First-principles data

DFT-r2SCAN gives interstitial Pt in BN in F-43m a r_min(Pt–B), charge state q = +2 of 1.89 angstrom.